crystal  symmetry  system  method  remark  result
K2CdSiS4  I-42m  -  PBEsol  -  me* 0.33 mₑ
indium sulfide (In3S2)  C2/m, no. 12  -  HSE06  -  calculated band-gap energy 0.0 eV
BaSr2Cd2O5  C2/m  -  r2SCAN  -  calculated minimum direct energy gap 2.372 eV
CsRbKBi intermetallic  F-43m, no. 216  -  r2SCAN  -  me* 0.12 mₑ
ScPt2In  I-4m2  -  HISS  -  mean atomic volume 17 A^3/atom
CdLaYAl intermetallic  F-43m, no. 216  -  r2SCAN-L  -  heat of formation -0.4 eV atom⁻¹
MgHg4STe4  Imm2  -2% uniaxial strain along [001]  N12  -  mean atomic volume 32 A^3/atom
Si5C  P3m1, no. 156  -1.6% (0001) biaxial strain  r2SCAN+rVV10  -  mean atomic volume 16 A^3/atom
ZrAuAl2 intermetallic  P4/mmm, no. 123  -  PBEsol  -  D(E) averaged from about 0.2 eV below to about 0.2 eV above EF 0.397 states/eV per atom; average vF 6.091 10⁵ m/s; Voigt–Reuss–Hill shear modulus 68.36 GPa; Hill Young's modulus EH 174.3 GPa; elastic tensor component C11 208.5 GPa; elastic tensor component C12 101.5 GPa
zirconium molybdenum sulfide (ZrMoS4)  Cm, no. 8  -  rVV10  without LO-TO splitting  highest-frequency Γ mode without LO–TO splitting 368 1/cm
Na3TaSeS3  Cm, no. 8  -  HSE06  -  mean atomic volume 29 A^3/atom
Na2TaBiO6  R3  at 2 GPa  r2SCAN  doubtful: the cell may not be fully relaxed  total (electronic + ionic) dielectric constant 51
strontium magnesium germanide (SrMg3Ge2)  Pn-3m, no. 224  -  PBEsol  -  B0 41 GPa
NaLi3Cu4S4  C2/m  -  PET-OMat-S+D3(BJ) (machine-learned potential)  doubtful: it relaxed to a cell whose proportions differ from the given one's by over 8%  B0 65 GPa
Na2HgSiSe4  I-42m  -  r2SCAN+SOC  -  heat of formation -0.8 eV atom⁻¹
Cd3STe2  Imm2, no. 44  -3% biaxial strain parallel to (001), zero out-of-plane strain  HSE06  without LO-TO splitting  highest-frequency Γ mode without LO–TO splitting 283 1/cm